Simulation summary

orthorhombic ordered Hg0.5Zn0.5O in Cmmm (ε_[100] = +1.2%, uniaxial) was studied in PBE, where its longest distance from Zn to its first shell of neighbours equals 2.018 Å and its mean transverse strain equals -0.355 %.